DFT results

Ni2Al in Cmc21, at a pressure of 2.5 GPa by DFT-r2SCAN => longest Al bond length in the first coordination shell 2.567 angstrom, (V − V0)/V0 -1.380 %
ordered In0.5Al0.25Ga0.25P0.75As0.25 in Cm, -0.5% (010) biaxial strain by DFT-r2SCAN => longest Al bond length in the first coordination shell 2.447 angstrom, out-of-plane strain ε⊥ for the (010) orientation 0.322 %
CuAlTe2 in Pm, at a pressure of 1.5 GPa by r2SCAN+D3(BJ) (remark: doubtful) => longest Al bond length in the first coordination shell 2.773 angstrom
AlBNP in Pmm2, +1.2% uniaxial deformation along [001] by DFT-r2SCAN => longest Al bond length in the first coordination shell 1.913 angstrom, mean transverse strain ε_trans -0.321 %
ordered Al0.5Sc0.5N in C2/m, -3% (100) biaxial strain by DFT-r2SCAN => longest Al bond length in the first coordination shell 2.131 angstrom, out-of-plane strain ε⊥ for the (100) orientation 1.027 %
ordered Y3Al0.5Ga0.5Se2 in C2/m, +1% (001) biaxial strain by DFT-r2SCAN => longest Al bond length in the first coordination shell 2.973 angstrom, out-of-plane strain ε⊥ for the (001) orientation -0.932 %
AlB2PAs2 in Imm2 by DFT-PBEsol => longest Al bond length in the first coordination shell 2.439 angstrom
Co3Al2Ge2 in Immm, -0.5% (100) biaxial strain by DFT-r2SCAN => longest Al bond length in the first coordination shell 2.975 angstrom, out-of-plane strain ε⊥ for the (100) orientation 0.360 %
Al6PAs5 in C222, +0.75% (001) biaxial strain by DFT-r2SCAN => longest Al bond length in the first coordination shell 2.464 angstrom, out-of-plane strain ε⊥ for the (001) orientation -0.723 %
ordered Ga0.75Al0.25As0.5Sb0.5 in Pmm2 by DFT-HSE06 => longest Al bond length in the first coordination shell 2.630 angstrom
Ga6AlAsSb6 in Imm2, -1% uniaxial deformation along [100] by DFT-HSE06 => longest Al bond length in the first coordination shell 2.670 angstrom, mean transverse strain ε_trans 0.222 %
ordered In0.25Ga0.5Al0.25Sb in Amm2, -3% (100) biaxial strain by DFT-r2SCAN => longest Al bond length in the first coordination shell 2.692 angstrom, out-of-plane strain ε⊥ for the (100) orientation 2.093 %